Computed values

InGa2P2As in I-4m2 by GW (G0W0@PBE) -> calculated minimum direct band gap 1.502 eV
ordered Si0.5Ge0.5 in Pmm2, (001) plane strained biaxially by +2.4% by PBE+SOC -> calculated minimum direct band gap 0.342 eV
ordered BaZr0.5Ti0.5O3 in Fm-3m, at 5 gigapascals by revPBE -> calculated minimum direct band gap 2.484 eV
CuAgI2 in P-4m2 by GFN1-xTB (tight binding) -> calculated minimum direct band gap 2.612 eV